Simulation summary

As1 B5 N3 P1 [Imm2], +2.25% shear strain between [001] and [100] by GW (G0W0@HSE06) => computed direct gap Eg,dir 1.607 eV
Al1 Ga2 O7 P1 [Cm] by HSE06 hybrid DFT => computed direct gap Eg,dir 6.049 eV